Simulation summary

At the LDA level, the (100) surface of Ga2AlAs3 (C2) (6.0 Å film) shows a surface energy of 0.91 J m-2.
According to optPBE-vdW, Sn2Pb3SSe4 (100) (I4/mmm, no. 139) (4.2 Å thick film) (remark: doubtful: it includes the strain energy of another functional's geometry) has a surface energy of 0.29 J m-2.